First-principles data

formula	system	method	remark	result
β-Si3N4(0001) with 6.0 NH2 and 6.0 NH per nm²	reaction N-H* + Sb(NMe2)3 → N-Sb(NMe2)2* + HNMe2 (first ligand exchange), 1.50 nm² cell	RPBE//r2SCAN+rVV10	r2SCAN+rVV10 missed its lab check on barriers; includes a rearrangement after desorption	ΔE‡_overall, largest rise from any state to a subsequent one, desorption step included 1.58 eV
subsurface N migration toward the (111) surface of Pt	the most weakly bound atom of an adsorbed layer of 10.6 N atoms/nm² (5 per cell), with the others left on the surface, from its most stable site up to 2.15 Å deep to that on the surface	BEEF-vdW on rescaled rev-vdW-DF2 geometries	not checked against measurements	overall activation barrier E_a (not ZPE-corrected) 1.29 eV